Relaxed structures from a DFT study of the Al vacancy at the Al core of the 90° Shockley partial in AlAs (F-43m)

They can include metastable forms and reference structures, such as a clean host or a free molecule. Learned potentials proposed many of the starting structures, and made any amorphous part.

The defect in the dipole's cell (Al287As288, charge -2, net moment 1 μB), relaxed in r2SCAN:
575
Lattice="19.6482 -19.728 0.0167 22.0094 19.728 -0.0284 0 0 16.0645" pbc="T T T"
As 20.501 -16.852 0.049
As 15.692 -13.57 0.035
As 22.667 -13.567 0.034
Al 18.013 -12.741 0.032
Al 24.96 -12.725 0.041
As 10.988 -10.29 0.03
As 17.977 -10.27 0.02
As 24.908 -10.273 0.018
Al 20.301 -9.451 0.016
Al 27.213 -9.459 0.009
Al 13.314 -9.43 0.029
As 20.328 -6.985 0.005
As 27.212 -7.013 0
As 13.339 -6.941 0.026
Al 22.652 -6.158 0.002
Al 29.521 -6.217 0.005
Al 8.659 -6.099 0.019
Al 15.687 -6.137 0.015
As 15.778 -3.669 0.02
As 36.275 -3.744 0.004
As 8.632 -3.615 0.009
Al 3.86 -2.869 0.029
Al 18.144 -2.869 0.005
As 18.414 -0.415 0.03
As 38.278 -0.42 0.006
Al 35.907 0.345 0.016
Al 20.779 0.421 0.005
As 35.492 2.816 0.023
As 7.725 2.899 -0.001
As 21.134 2.87 -0.005
Al 30.65 3.608 0.032
Al 23.487 3.704 -0.007
Al 37.81 3.685 0.019
As 16.688 6.149 -0.011
As 30.649 6.101 0.011
As 23.615 6.167 -0.005
Al 32.995 6.939 0.011
Al 18.996 6.983 -0.01
Al 25.959 6.977 0.001
As 19.045 9.443 -0.003
As 26.006 9.451 0
Al 14.466 10.247 0
Al 21.353 10.277 -0.005
Al 28.339 10.28 0.009
As 14.44 12.678 0.018
As 21.332 12.738 -0.001
As 28.34 12.762 -0.001
Al 16.718 13.541 -0.006
Al 23.643 13.564 -0.002
As 23.556 16.025 -0.001
Al 18.891 16.851 -0.003
Al 22.801 -16.028 0.054
Al 31.865 -3.01 0.093
As 3.565 -0.415 0.108
Al 1.209 0.422 0.062
Al 8.387 0.504 0.062
Al 9.981 3.786 0.057
As 32.27 -0.64 0.359
As 14.71 -0.341 1.946
Al 24.344 0.413 1.944
As 17.015 -16.852 2.047
Al 19.323 -16.025 2.047
As 19.195 -13.562 2.036
As 26.124 -13.57 2.033
Al 14.479 -12.781 2.04
Al 21.504 -12.741 2.033
As 14.473 -10.289 2.032
As 21.459 -10.279 2.021
As 28.351 -10.279 2.015
Al 16.805 -9.453 2.028
Al 30.654 -9.48 2.006
Al 9.824 -9.435 2.038
Al 23.767 -9.448 2.021
As 30.638 -7.056 2.007
As 16.839 -6.977 2.024
As 23.786 -6.991 2.007
As 9.833 -6.937 2.032
Al 19.179 -6.162 2.014
Al 26.097 -6.166 2.004
Al 12.153 -6.04 2.012
As 5.087 -3.672 2.036
As 19.292 -3.698 2.008
As 26.19 -3.71 1.993
As 12.157 -3.532 1.987
Al 21.64 -2.865 1.995
Al 28.512 -2.902 1.999
Al 35.153 -2.913 2.028
Al 7.424 -2.824 2.039
Al 14.557 -2.807 1.995
As 34.752 -0.515 1.969
As 21.956 -0.413 1.976
As 28.812 -0.449 1.961
Al 17.17 0.434 1.977
Al 39.376 0.417 2.02
As 10.968 2.711 1.982
As 4.334 2.867 2.037
As 17.64 2.864 1.989
As 24.662 2.867 1.98
Al 34.217 3.544 2.029
Al 27.055 3.644 1.994
Al 6.623 3.698 2.027
Al 19.98 3.696 1.989
Al 13.083 3.804 1.985
As 27.129 6.126 1.998
As 34.157 6.058 2.014
As 13.279 6.238 1.993
As 20.132 6.157 1.997
Al 29.483 6.93 2.03
Al 8.76 7.007 2.003
Al 15.58 7 1.998
Al 22.457 6.99 1.999
As 15.609 9.442 2.008
As 29.508 9.425 2.016
As 22.512 9.455 2.004
Al 17.901 10.278 2.004
Al 24.836 10.281 2.005
As 17.869 12.729 2.007
As 24.827 12.751 2.006
Al 20.162 13.563 2.005
Al 27.152 13.584 2.007
As 20.063 16.017 2.004
Al 22.353 16.851 2.002
As 22.075 19.309 2.016
Al 32.943 -6.28 2.058
As 32.922 -3.872 2.104
As 7.264 -0.356 2.089
Al 4.805 0.431 2.059
As 31.776 2.779 2.069
Al 31.155 0.372 2.201
Al 13.584 0.549 3.947
Al 10.016 3.763 3.924
As 20.504 -16.855 4.05
Al 22.804 -16.031 4.046
As 15.693 -13.576 4.042
As 22.664 -13.572 4.038
Al 18.013 -12.747 4.039
Al 24.962 -12.747 4.029
As 10.986 -10.304 4.041
As 17.981 -10.28 4.03
As 24.903 -10.293 4.024
Al 20.302 -9.458 4.026
Al 27.201 -9.468 4.016
Al 13.306 -9.424 4.031
As 20.333 -6.995 4.014
As 27.191 -7.031 4.012
As 13.32 -6.925 4.018
Al 29.5 -6.26 4.012
Al 22.652 -6.161 4.011
Al 8.663 -6.096 4.047
Al 15.67 -6.118 4.02
As 29.507 -3.846 4.006
As 22.764 -3.703 3.998
As 36.286 -3.736 4.046
As 15.737 -3.638 4.01
Al 3.843 -2.879 4.035
Al 18.12 -2.858 4
Al 25.092 -2.868 4.002
As 3.58 -0.419 4.015
As 18.365 -0.401 3.965
As 25.389 -0.42 3.98
As 38.263 -0.415 4.02
Al 1.219 0.42 4.026
Al 20.767 0.419 3.962
Al 27.76 0.354 4.022
Al 35.875 0.37 3.962
As 28.198 2.816 4.02
As 35.487 2.833 4.029
As 14.216 2.942 3.987
As 21.136 2.867 3.981
Al 16.544 3.706 4
Al 23.494 3.691 3.984
Al 37.809 3.681 4.018
As 9.896 6.211 4.022
As 16.693 6.162 4.009
As 23.618 6.159 3.997
Al 32.989 6.923 4.023
Al 19.001 6.988 4.006
Al 25.961 6.971 4.001
Al 12.165 7.059 3.997
As 19.045 9.447 4.011
As 26.006 9.448 4.008
As 12.156 9.486 4.006
Al 14.471 10.247 4.022
Al 21.352 10.278 4.011
Al 28.34 10.276 4.019
As 14.45 12.673 4.044
As 21.326 12.739 4.013
As 28.342 12.763 4.017
Al 16.722 13.548 4.023
Al 23.635 13.562 4.011
As 23.542 16.023 4.009
Al 18.899 16.858 4.014
As 8.656 -3.601 4.057
Al 31.784 -3.036 4.098
Al 11.021 -2.716 4.068
Al 8.429 0.525 4.088
As 7.751 2.903 4.061
Al 30.623 3.578 4.087
As 30.643 6.078 4.053
As 11.083 -0.23 4.226
As 31.555 -0.64 4.341
As 28.96 -0.519 5.935
As 19.188 -13.568 6.048
As 26.102 -13.555 6.043
Al 14.511 -12.754 6.048
Al 21.498 -12.747 6.042
As 14.488 -10.275 6.031
As 21.452 -10.285 6.035
As 28.346 -10.262 6.026
Al 23.759 -9.453 6.025
Al 30.652 -9.465 6.031
Al 16.816 -9.448 6.032
As 16.846 -6.976 6.013
As 23.774 -6.999 6.021
As 30.639 -7.038 6.03
Al 19.182 -6.162 6.015
Al 26.084 -6.176 6.017
Al 12.166 -6.099 6.046
As 5.034 -3.704 6.049
As 19.29 -3.699 5.993
As 26.165 -3.731 6.011
Al 7.35 -2.855 6.044
Al 21.632 -2.868 5.996
Al 28.471 -2.893 5.996
Al 35.129 -2.892 6.047
Al 14.587 -2.797 6.037
As 7.063 -0.39 5.983
As 21.903 -0.414 5.965
As 34.894 -0.436 6.026
As 14.801 -0.321 5.97
Al 4.694 0.422 6.012
Al 17.242 0.439 5.982
Al 24.255 0.421 5.969
Al 39.393 0.42 6.023
As 4.297 2.867 6.04
As 17.69 2.873 5.992
As 24.634 2.871 5.996
Al 6.574 3.719 6.044
Al 20.019 3.697 5.993
Al 27.016 3.675 6.002
Al 13.263 3.85 6.036
As 27.111 6.146 6.015
As 34.196 6.128 6.034
As 20.15 6.161 6.008
As 13.295 6.274 6.012
Al 29.468 6.938 6.043
Al 8.735 7.027 6.006
Al 15.605 7.025 6.023
Al 22.471 6.985 6.008
As 29.5 9.425 6.031
As 15.616 9.463 6.035
As 22.512 9.45 6.016
Al 17.913 10.285 6.021
Al 24.833 10.267 6.017
As 17.879 12.731 6.027
As 24.809 12.735 6.019
Al 20.169 13.572 6.023
Al 27.13 13.556 6.022
As 20.071 16.028 6.023
Al 22.363 16.859 6.021
As 22.114 19.32 6.015
As 17.001 -16.854 6.058
Al 19.314 -16.032 6.053
Al 9.822 -9.457 6.052
As 9.83 -6.963 6.053
Al 32.946 -6.258 6.066
As 32.908 -3.838 6.1
As 12.195 -3.6 6.062
As 31.934 2.804 6.095
As 11.009 2.973 6.08
Al 34.282 3.648 6.052
Al 32.549 0.391 6.256
Al 11.354 0.581 6.534
As 18.457 -0.417 7.947
Al 27.756 0.369 7.86
Al 24.941 -12.717 8.035
As 17.977 -10.277 8.045
As 24.899 -10.267 8.034
Al 13.316 -9.468 8.045
Al 20.298 -9.456 8.042
Al 27.2 -9.445 8.028
As 13.355 -6.988 8.023
As 20.321 -6.99 8.03
As 27.202 -7.005 8.027
Al 15.693 -6.152 8.023
Al 22.642 -6.161 8.025
Al 29.512 -6.217 8.033
As 29.534 -3.786 8.013
As 15.802 -3.681 7.995
As 22.742 -3.699 8.013
Al 10.837 -2.913 8.041
Al 18.164 -2.869 8.004
Al 25.067 -2.861 8.001
As 25.364 -0.411 7.974
As 38.311 -0.416 8.045
Al 20.801 0.422 7.974
As 28.185 2.824 7.998
As 21.15 2.871 8.004
As 14.405 3.059 8.027
Al 23.495 3.698 8.007
Al 37.813 3.683 8.048
Al 16.693 3.782 8.022
As 30.637 6.069 8.046
As 16.751 6.221 8.027
As 23.615 6.161 8.02
As 9.858 6.257 8.028
Al 32.982 6.917 8.044
Al 12.162 7.044 8.026
Al 19.049 7.023 8.023
Al 25.953 6.966 8.027
As 25.988 9.434 8.031
As 12.157 9.471 8.019
As 19.067 9.474 8.03
Al 28.319 10.241 8.041
Al 14.464 10.266 8.043
Al 21.371 10.293 8.027
As 28.29 12.709 8.037
As 21.337 12.75 8.03
Al 16.72 13.549 8.032
Al 23.645 13.569 8.031
As 23.548 16.03 8.032
Al 18.897 16.854 8.034
As 20.484 -16.86 8.062
Al 22.775 -16.031 8.059
As 15.693 -13.575 8.061
As 22.654 -13.57 8.051
Al 18.014 -12.747 8.058
As 10.983 -10.311 8.065
Al 8.6 -6.188 8.062
As 8.507 -3.733 8.072
As 36.278 -3.738 8.051
Al 31.833 -3.012 8.13
Al 3.847 -2.871 8.066
As 3.609 -0.407 8.065
Al 1.237 0.418 8.053
Al 7.854 0.439 8.138
Al 35.941 0.353 8.076
Al 13.876 0.683 8.069
As 35.495 2.818 8.058
As 7.656 2.899 8.076
Al 30.612 3.566 8.067
Al 9.9 3.829 8.05
As 14.435 12.701 8.07
As 10.048 -0.575 8.164
As 32.163 -0.633 8.423
Al 11.557 0.627 9.564
As 12.265 -3.656 9.947
As 28.685 -0.46 9.941
As 15.12 -0.383 9.943
As 26.072 -13.517 10.048
As 28.336 -10.243 10.039
Al 23.759 -9.451 10.046
Al 30.654 -9.479 10.039
As 30.645 -7.059 10.029
As 16.839 -6.984 10.042
As 23.77 -6.993 10.036
Al 19.176 -6.164 10.039
Al 26.08 -6.173 10.031
Al 12.189 -6.135 10.014
As 19.285 -3.696 10.028
As 26.149 -3.717 10.016
Al 21.626 -2.865 10.022
Al 28.464 -2.92 10.007
Al 14.665 -2.821 9.993
As 34.732 -0.492 10.001
As 21.887 -0.407 10.01
Al 17.435 0.426 9.987
Al 24.247 0.426 9.983
Al 39.419 0.42 10.049
As 17.746 2.876 10.027
As 24.64 2.872 10.021
As 11.001 2.973 10.027
Al 20.052 3.71 10.027
Al 27.031 3.657 10.018
Al 6.487 3.768 10.044
Al 13.264 3.841 10.026
As 34.149 6.042 10.048
As 27.118 6.134 10.035
As 20.166 6.17 10.032
As 13.302 6.267 10.039
Al 15.612 7.023 10.036
Al 22.48 6.997 10.033
Al 8.707 7.056 10.023
As 29.505 9.416 10.049
As 15.619 9.46 10.044
As 22.518 9.46 10.037
Al 17.914 10.289 10.039
Al 24.838 10.279 10.04
As 17.877 12.737 10.042
As 24.815 12.744 10.043
Al 20.171 13.569 10.04
Al 27.135 13.57 10.049
As 20.071 16.023 10.039
Al 22.36 16.856 10.04
As 22.125 19.319 10.04
As 17.019 -16.852 10.077
Al 19.325 -16.027 10.078
As 19.194 -13.563 10.066
Al 14.477 -12.798 10.07
Al 21.502 -12.743 10.063
As 14.475 -10.309 10.059
As 21.452 -10.281 10.051
Al 16.805 -9.462 10.054
Al 9.822 -9.449 10.075
As 9.836 -6.953 10.066
Al 32.935 -6.239 10.109
As 5.046 -3.692 10.083
Al 35.149 -2.886 10.065
Al 7.361 -2.817 10.108
Al 4.656 0.418 10.14
As 31.75 2.742 10.117
As 4.24 2.863 10.064
Al 34.211 3.525 10.063
Al 29.476 6.922 10.059
As 32.897 -3.813 10.171
As 7.002 -0.366 10.264
Al 30.991 0.359 10.272
As 11.896 -0.444 11.735
Al 27.637 0.391 11.939
As 13.341 -6.959 12.047
As 27.174 -7.04 12.041
Al 29.493 -6.313 12.033
Al 22.643 -6.164 12.046
Al 15.685 -6.135 12.049
As 29.472 -3.905 11.997
As 15.779 -3.658 12.036
As 22.739 -3.702 12.036
Al 18.152 -2.859 12.04
Al 25.064 -2.877 12.026
Al 11.203 -2.806 11.989
As 25.305 -0.419 12.018
As 38.292 -0.411 12.046
Al 14.129 0.425 12.019
Al 20.799 0.424 12.047
Al 35.911 0.378 11.958
As 28.178 2.823 12.049
As 14.326 2.892 12.01
As 21.155 2.874 12.046
Al 16.618 3.713 12.027
Al 23.499 3.705 12.035
Al 9.85 3.833 12.036
As 16.721 6.166 12.039
As 23.626 6.171 12.042
As 9.86 6.266 12.01
Al 19.023 6.994 12.038
Al 25.966 6.987 12.041
Al 12.156 7.057 12.039
As 12.154 9.484 12.039
As 19.054 9.45 12.044
As 26.017 9.464 12.046
Al 21.359 10.28 12.046
As 21.328 12.739 12.049
As 28.368 12.789 12.047
Al 18.907 16.86 12.047
As 20.48 -16.856 12.097
Al 22.774 -16.028 12.102
As 15.697 -13.571 12.079
As 22.648 -13.57 12.079
Al 18.018 -12.745 12.074
Al 24.939 -12.733 12.075
As 10.988 -10.309 12.077
As 17.979 -10.275 12.065
As 24.888 -10.285 12.059
Al 20.301 -9.455 12.061
Al 27.187 -9.472 12.054
Al 13.316 -9.447 12.064
As 20.322 -6.99 12.051
Al 8.691 -6.039 12.072
As 36.292 -3.733 12.07
As 8.731 -3.515 12.075
Al 3.828 -2.875 12.088
As 3.541 -0.416 12.144
As 18.436 -0.404 12.066
Al 1.2 0.419 12.102
As 35.5 2.836 12.059
As 7.581 3 12.053
Al 30.617 3.587 12.119
Al 37.822 3.688 12.052
As 30.636 6.082 12.088
Al 32.988 6.92 12.056
Al 14.469 10.248 12.054
Al 28.352 10.296 12.05
As 14.453 12.676 12.072
Al 16.726 13.549 12.055
Al 23.635 13.562 12.051
As 23.534 16.021 12.052
Al 31.705 -3.033 12.174
Al 8.133 0.611 12.3
As 31.168 -0.616 12.599
Al 10.475 0.624 13.377
As 28.895 -0.615 13.78
As 26.139 -3.75 14.037
Al 28.464 -3.029 14.004
As 34.88 -0.437 13.995
Al 24.262 0.431 14.047
As 24.634 2.879 14.049
As 10.952 2.983 13.997
Al 27.013 3.682 14.04
Al 13.218 3.781 13.994
As 13.285 6.221 14.028
Al 8.735 7.026 14.047
Al 15.587 6.998 14.043
Al 22.469 6.991 14.049
As 17.002 -16.85 14.101
Al 19.315 -16.027 14.105
As 19.188 -13.563 14.09
As 26.09 -13.522 14.093
Al 14.517 -12.741 14.088
Al 21.499 -12.745 14.09
As 14.488 -10.261 14.081
As 21.449 -10.284 14.074
As 28.345 -10.262 14.059
Al 23.758 -9.46 14.072
Al 30.651 -9.468 14.066
Al 9.827 -9.436 14.081
Al 16.818 -9.439 14.073
As 16.842 -6.966 14.064
As 23.767 -7.004 14.057
As 30.638 -7.042 14.062
As 9.847 -6.937 14.075
Al 32.946 -6.265 14.089
Al 19.18 -6.156 14.061
Al 26.079 -6.201 14.055
Al 12.193 -6.107 14.067
As 32.906 -3.841 14.119
As 5.069 -3.688 14.076
As 19.287 -3.692 14.055
As 12.264 -3.628 14.064
Al 21.633 -2.865 14.052
Al 35.127 -2.896 14.063
Al 7.386 -2.8 14.081
Al 14.642 -2.825 14.065
As 21.909 -0.409 14.062
Al 17.3 0.427 14.096
Al 39.386 0.422 14.069
As 31.95 2.83 14.12
As 4.281 2.87 14.095
As 17.683 2.867 14.055
Al 20.011 3.701 14.051
Al 34.301 3.662 14.079
Al 6.543 3.762 14.097
As 34.204 6.139 14.066
As 20.147 6.162 14.05
As 27.116 6.154 14.054
Al 29.47 6.957 14.076
As 15.612 9.438 14.057
As 29.506 9.445 14.063
As 22.516 9.455 14.053
Al 17.907 10.271 14.052
Al 24.839 10.277 14.054
As 17.877 12.72 14.057
As 24.824 12.744 14.054
Al 20.167 13.565 14.057
Al 27.146 13.576 14.052
As 20.069 16.021 14.058
Al 22.357 16.856 14.063
As 22.094 19.317 14.082
As 14.92 -0.37 14.166
Al 4.663 0.422 14.168
As 6.998 -0.376 14.253
Al 32.563 0.419 14.294
As 10.907 -0.244 15.704
Al 27.93 0.392 15.943
As 29.556 -3.778 16.049
Al 25.103 -2.862 16.049
Al 10.967 -2.706 15.984
As 25.504 -0.415 15.974
Al 13.485 0.547 16.018
As 28.232 2.843 16.015
As 14.196 2.924 16.047
Al 16.529 3.691 16.044
As 9.881 6.228 16.044
Al 12.165 7.036 16.044
As 12.159 9.466 16.047
As 22.768 -3.694 16.054
